Computed values

elementary step AlHI* + * → AlH* + I* on Cu(111); harmonic transition-state theory on r2SCAN+rVV10//rev-vdW-DF2 (remark: the same calculation in rev-vdW-DF2 missed its lab check on barriers; an adsorbate has partly split); log10 k_f(200 °C) in s⁻¹: 11.9; log10 k_f(300 °C) in s⁻¹: 12.0; log10 k_f(400 °C) in s⁻¹: 12.0
gaseous SiHCl2SiHF2; ωB97X-D3(BJ); μ: 0.33 D